intermetallic MgSn₃ (P3m1) / r²SCAN / net magnetic moment μ: 0.00 Bohr magnetons per atom
MgZrAs2 (P-3m1) / r²SCAN / net magnetic moment μ: 0.00 Bohr magnetons per atom
intermetallic TaW (Fd3̄m) / r²SCAN / net magnetic moment μ: 0.00 Bohr magnetons per atom
Na2Pd3Pt3GeSi3 (Pm) / r²SCAN / net magnetic moment μ: 0.00 Bohr magnetons per atom
Ag₇AuF₄ (silver gold fluoride) (P3m1) / r²SCAN / net magnetic moment μ: 0.00 Bohr magnetons per atom
pyrite-type PtBi2 (Pa-3) / r²SCAN+rVV10 / net magnetic moment μ: 0.00 Bohr magnetons per atom
intermetallic BaSrPt (R3m) / r²SCAN+rVV10 / net magnetic moment μ: 0.00 Bohr magnetons per atom
Hf₇TeO₁₆ (C2) / r²SCAN / net magnetic moment μ: 0.00 Bohr magnetons per atom
Ac2S3 (Pnma) / HSE06 / net magnetic moment μ: 0.00 Bohr magnetons per atom
L11 NiCu (R3̄m) / r²SCAN (remark: the magnetic order is undecided) / net magnetic moment μ: 0.00 Bohr magnetons per atom
zircon-type thulium vanadate / r²SCAN (remark: 4f moments left out) / net magnetic moment μ: 0.00 Bohr magnetons per atom
potassium permanganate (Pnma) / r²SCAN+U / net magnetic moment μ: 0.00 Bohr magnetons per atom
CaPbAl₄Si₄O₁₆ (P3̄) / r²SCAN+rVV10 / net magnetic moment μ: 0.00 Bohr magnetons per atom
intermetallic TbNiSn (Pnma) / r²SCAN (remark: 4f moments left out) / net magnetic moment μ: 0.00 Bohr magnetons per atom
SmBO3 (Pnma) / HSE06 (remark: 4f moments left out) / net magnetic moment μ: 0.00 Bohr magnetons per atom
CsSrTaO₄ (cesium strontium tantalum oxide) (Pnma) / r²SCAN / net magnetic moment μ: 0.00 Bohr magnetons per atom
Ba₂₆ScO₂₆N (I4mm) / r²SCAN0 / net magnetic moment μ: 0.00 Bohr magnetons per atom
Mo2B (P63/mmc) / r²SCAN / net magnetic moment μ: 0.00 Bohr magnetons per atom
RbZr₂N₃ (rubidium zirconium nitride) (P3̄m1) / r²SCAN / net magnetic moment μ: 0.00 Bohr magnetons per atom
Sc₂Hf₂CN₃ (R3̄m) / r²SCAN / net magnetic moment μ: 0.00 Bohr magnetons per atom
intermetallic CsAgSn (P4/nmm) / r²SCAN+rVV10 / net magnetic moment μ: 0.00 Bohr magnetons per atom
Sn₇Ge₉O₂₄ (R3) / r²SCAN / net magnetic moment μ: 0.00 Bohr magnetons per atom
intermetallic Mn₃Pd₆Bi (P2₁/m) / r²SCAN / net magnetic moment μ: 0.00 Bohr magnetons per atom
Y₂Pd₆B (yttrium palladium boride) (P4/mmm) / r²SCAN / net magnetic moment μ: 0.00 Bohr magnetons per atom
rhodium diarsenide (P2₁/c) / r²SCAN / net magnetic moment μ: 0.00 Bohr magnetons per atom
Ti3C2N (Immm) / r²SCAN / net magnetic moment μ: 0.00 Bohr magnetons per atom
KZn₅V₅O₁₇(SO₄) (P1) / r²SCANh / net magnetic moment μ: 0.00 Bohr magnetons per atom
Al₂Cr₂O₉ (aluminum chromium oxide) (P3̄m1) / r²SCAN+rVV10 / net magnetic moment μ: 0.00 Bohr magnetons per atom
orthorhombic Sm₂TiO₅ / r²SCAN (remark: 4f moments left out) / net magnetic moment μ: 0.00 Bohr magnetons per atom
Mo3GaSi5 (C2) / r²SCAN / net magnetic moment μ: 0.00 Bohr magnetons per atom
Ca₃BiI₃ (calcium bismuth iodide) (I4₁32) / r²SCAN+rVV10 / net magnetic moment μ: 0.00 Bohr magnetons per atom
Cu₂MgTiO₄ (copper magnesium titanium oxide) (C2/c) / r²SCAN / net magnetic moment μ: 0.00 Bohr magnetons per atom